| Crystal | Symmetry | System | Theory | Cubic forces at classical thermal displacements percent of harmonic | Four phonon percent of heat carrying phonons scattering | Tunnelling percent of conductivity |
|---|---|---|---|---|---|---|
| Ca2Mg(PO4)2·2H2O | P-1 | at 300 K | r²SCAN | 16 | 11 | 10 |